tetragonal CoRh2Sb was studied in DFT (r2SCAN), where its r2SCAN saturation magnetization μ_0M_s equals 0.44 T, its μ0H_a (r2SCAN, self-consistent) equals 5.2 T, its (BH)max upper limit (r2SCAN, self-consistent) equals 39 kJ/m³ and its hardness parameter κ from self-consistent r2SCAN calculations equals 2.41.
Within DFT (r2SCAN), 1T-VSe2 (P-3m1) is found to have a r2SCAN saturation magnetization μ_0M_s of 0.20 T, a μ0H_a (r2SCAN, self-consistent) of -11.2 T, a (BH)max upper limit (r2SCAN, self-consistent) of 0 kJ/m³ and a hardness parameter κ from self-consistent r2SCAN calculations of 0.00.
FeCo7 (P-6m2) was studied in DFT (r2SCAN), where its r2SCAN saturation magnetization μ_0M_s equals 2.04 T, its μ0H_a (r2SCAN, self-consistent) equals -3.4 T, its (BH)max upper limit (r2SCAN, self-consistent) equals 0 kJ/m³ and its hardness parameter κ from self-consistent r2SCAN calculations equals 0.00.
Within DFT (r2SCAN), hexagonal iron monotelluride (FeTe) (P6_3/mmc, #194) is found to have a r2SCAN saturation magnetization μ_0M_s of 0.00 T.
Within DFT (r2SCAN), tetragonal PbMn2As2 (I4/mmm, #139) is found to have a r2SCAN saturation magnetization μ_0M_s of 0.00 T.
Within DFT (r2SCAN), monoclinic VPo2 (C2/m, #12) is found to have a r2SCAN saturation magnetization μ_0M_s of 0.00 T.
Within DFT (r2SCAN), tetragonal Fe5B2S (I4/mcm, #140) is found to have a r2SCAN saturation magnetization μ_0M_s of 1.74 T.
tetragonal iron monogermanide (FeGe) (P4/mmm, #123) was studied in DFT (r2SCAN), where its r2SCAN saturation magnetization μ_0M_s equals 0.00 T.
tetragonal PtIrCoFe (P4/mmm, #123) was studied in DFT (r2SCAN), where its r2SCAN saturation magnetization μ_0M_s equals 0.00 T.
Within DFT (r2SCAN), Mn2GaPo (I4/mmm) is found to have a r2SCAN saturation magnetization μ_0M_s of 0.00 T.
trigonal Cr5Po2Te6 (P-3m1, #164) was studied in DFT (r2SCAN), where its r2SCAN saturation magnetization μ_0M_s equals 0.49 T.
Within DFT (r2SCAN), α-chromic oxide is found to have a r2SCAN saturation magnetization μ_0M_s of 0.00 T.
tetragonal nickel polonide (NiPo) (P4/nmm, #129) was studied in DFT (r2SCAN), where its r2SCAN saturation magnetization μ_0M_s equals 0.00 T.
Within DFT (r2SCAN), tetragonal IrNi (P4/mmm, #123) is found to have a r2SCAN saturation magnetization μ_0M_s of 0.00 T.
Within DFT (r2SCAN), CrPoBr (P21/m) is found to have a r2SCAN saturation magnetization μ_0M_s of 0.00 T.
Fe2CoNi (P4/mmm) was studied in DFT (r2SCAN), where its r2SCAN saturation magnetization μ_0M_s equals 2.18 T.
L10 PtCo (P4/mmm, #123) was studied in DFT (r2SCAN), where its r2SCAN saturation magnetization μ_0M_s equals 1.07 T, its μ0H_a (r2SCAN, self-consistent) equals 9.4 T, its (BH)max upper limit (r2SCAN, self-consistent) equals 227 kJ/m³ and its hardness parameter κ from self-consistent r2SCAN calculations equals 2.10.
Within DFT (r2SCAN), tetragonal CoFe2Si (P4/nmm, #129) is found to have a r2SCAN saturation magnetization μ_0M_s of 1.51 T.
trigonal Al6FeCrZrHf3 (P3m1, #156) was studied in DFT (r2SCAN), where its r2SCAN saturation magnetization μ_0M_s equals 0.05 T.
tetragonal Pt2Fe (I4/mmm, #139) was studied in DFT (r2SCAN), where its r2SCAN saturation magnetization μ_0M_s equals 1.06 T, its μ0H_a (r2SCAN, self-consistent) equals 6.3 T, its (BH)max upper limit (r2SCAN, self-consistent) equals 225 kJ/m³ and its hardness parameter κ from self-consistent r2SCAN calculations equals 1.72.
D019 GaFe3 was studied in DFT (r2SCAN), where its r2SCAN saturation magnetization μ_0M_s equals 1.78 T, its μ0H_a (r2SCAN, self-consistent) equals -0.8 T, its (BH)max upper limit (r2SCAN, self-consistent) equals 0 kJ/m³ and its hardness parameter κ from self-consistent r2SCAN calculations equals 0.00.
Mn7Ir4Ga (I-4m2) was studied in DFT (r2SCAN), where its r2SCAN saturation magnetization μ_0M_s equals 0.28 T, its μ0H_a (r2SCAN, self-consistent) equals 49.9 T, its (BH)max upper limit (r2SCAN, self-consistent) equals 16 kJ/m³ and its hardness parameter κ from self-consistent r2SCAN calculations equals 9.43.